DFT results

the reaction IrF6* → IrF5* + F* on Si-terminated IrSi(011) (axes b < a < c) precovered with 3.8 N(CH3)2 per nm², 1.57 nm² cell
functional: rev-vdW-DF2
remark: the layer rearranges into a higher form than its reference, and a lower one may exist
Ir-F distance in the transition state (breaking bond): 2.59 Å
magnitude of the transition state's imaginary frequency (rigid slab): 81 cm-1
net Bader charge on the adsorbate in the transition state: -2.29 e
zero-point correction to the forward barrier: 0.00 eV